DFT results

transition-state theory on HSE06-D3(BJ)//r2SCAN+rVV10 gives the reaction [C2F3O2]* + MoO2Cl2 → Cl* + [C2F3O2]MoO2Cl at a full inhibitor layer of CF3COOH (bound by CF3COOH + NH2* → C2O2F3* + NH3; 3.4 per nm²), less one molecule per cell, on amorphous Si3N4 with 4.3 NH2 and 4.3 NH per nm² (1.16 nm² cell, gas at 10 Pa) (remark: not checked against measurements; its edge-sharing tetrahedra may be unusually reactive; one patch of a glass that a learned potential made; the slab has a lower form; with estimated vibrations) a log10 of net reaction events per site per second at 250 °C, disregarding competing reactions of -10.1, a log10 of net reaction events per site per second at 400 °C, disregarding competing reactions of -8.0 and a log10 of net reaction events per site per second at 550 °C, disregarding competing reactions of -6.7.
transition-state theory on ωB97M-V//r2SCAN+rVV10 predicts that the reaction O-H* + Ru(tmm)(CO)3 → O-Ru(CO)3(tmm·H)* (Ru(tmm)(CO)3 = tricarbonyl(trimethylenemethane)ruthenium) at a full inhibitor layer of bis(dimethylamino)dimethylsilane (bound by SiMe2(NMe2)2 + H* → SiC4H12N* + C2H7N; 0.7 per nm²) on methylated amorphous SiO2 as a model for SiOCH, with 2.8 Si–CH3 nm⁻² and 1.4 OH nm⁻² (1.45 nm² supercell, gas pressure 10 Pa) (remark: not checked against measurements; one patch of a glass that a learned potential made; the product can fall back, so it assumes a further step that takes 1 s; the slab may have a lower form; with estimated vibrations) has a log10 of net reaction events per site per second at 150 °C, disregarding competing reactions of -18.2, a log10 of net reaction events per site per second at 250 °C, disregarding competing reactions of -17.2 and a log10 of net reaction events per site per second at 350 °C, disregarding competing reactions of -16.7.